At the r²SCAN level, Cr2Al (P-3m1) shows a CIELAB lightness L* of 78, an a* (CIELAB colour) of 1, a CIELAB b* of 1 and a C* of 1.
At the r²SCAN level, RbHg(OCN)3 (Pnma) shows a m*_DOS (electrons) of 2.6 m₀, a conduction band effective density of states Nc at room temperature of 1e+20 per cm³, a ΔE to next CB of 0.00 eV, a hole eff. mass of 6.2 m₀, a mdh* of 11 m₀ and a NV (300 K) of 8.7e+20 per cm³.
At the r2SCAN+U level, LiCo2O4 (P2/m) shows a maximum spin moment within an atomic sphere of 1.02 μ_B.
At the r²SCAN level, Ta2WCo9 (P4/mmm) shows a plasma energy of 3.41 eV, an rms Fermi velocity ⟨v_F²⟩^(1/2) of 3.26 ×10⁵ m/s, a ρλ of 16.8 ×10⁻¹⁶ Ω m², a minimum plasma frequency of 3.09 eV, a largest principal value of ωp of 3.56 eV and a resistivity–mean free path product along the best axis of 14.7 ×10⁻¹⁶ Ω m².
At the r2SCAN+rVV10 level, Cs2NaMg2H7 (I4/mmm) shows a dNN(Mg–H) of 1.85 Å, a dNN(Na–H) of 2.75 Å and a dNN(Cs–H) of 2.90 Å.
According to r2SCAN+rVV10, C10H13N5O4 (P21) has an average Bader charge of C of 0.66 e, an average Bader charge of H of 0.20 e, an average Bader charge of O of -1.22 e and an average Bader charge of N of -0.86 e.
At the r²SCAN level, Ag4Sn (I4/m) shows a ρλ figure of merit along the worst transport axis of 13.9 ×10⁻¹⁶ Ω m².
According to r²SCAN, Ca7Al13 (P-3m1) has a ρλ figure of merit along the worst transport axis of 45.3 ×10⁻¹⁶ Ω m².
As measured, Ba3BP3O12 (Ibca) has a density of 4.208 g/cm³ (orthorhombic). At the r²SCAN level, Ba3BP3O12 (Ibca) shows an E above hull of 3 meV per atom, a cohesive energy per atom of 5.94 eV atom⁻¹ and a density ρ of 4.15 g cm⁻³.
At the r2SCAN+rVV10 level, NaOH·4H2O (C2) shows a m*h,b of 3.8 m₀ and an effective hole mass along a direction tilted 19° from the normal to the a–b plane of 28 m₀.
At the r²SCAN level, Sc5Ir4Ga (P4/mmm) shows a Fermi-level DOS projected onto Sc 3d orbitals (per eV per Sc atom) of 0.19, a Fermi-level DOS projected onto Ir 5d orbitals (per eV per Ir atom) of 0.37, a Fermi-level DOS projected onto Ga 4s orbitals (per eV per Ga atom) of 0.057 and a Fermi-level DOS projected onto Ga 4p orbitals (per eV per Ga atom) of 0.22.
According to r2SCAN+rVV10, Ba3ErSb3 (C2/c) (remark: 4f levels left out) has an E above hull of 0.0 meV per atom, a density ρ of 5.87 g cm⁻³ and a ΔHf (incl. SOC) of -1.322 eV atom⁻¹.